* polar Pca2₁ ZrO2 with cation-site fractions of 6.25% La and 6.25% Ta, +2% biaxially strained (001) film, disorder represented by a single Zr28La2Ta2O64 SQS, concerted polarization flip via Pbcm as the oxygens pass between cations from one side of their plane to the other: r2SCAN+rVV10 (remark: this method missed its lab check; real films switch at far lower fields) theoretical intrinsic coercivity from the steepest slope of the polarization-reversal path, forward 13.4 MV/cm, backward-switching intrinsic E_c, from the steepest gradient of the energy–polarization path 13.5 MV/cm
* polar Pca2₁ Hf0.5Zr0.5O2 with cation-site fractions of 12.5% Y and 6.25% Mo, σ = 0, one Hf13Zr13Y4Mo2O64 SQS supercell, coherent polarization reversal with polar/spacer layer exchange: r2SCAN (remark: the same calculation in r2SCAN+rVV10 missed its lab check; real films switch at far lower fields) theoretical intrinsic coercivity from the steepest slope of the polarization-reversal path, forward 8.2 MV/cm, backward-switching intrinsic E_c, from the steepest gradient of the energy–polarization path 5.3 MV/cm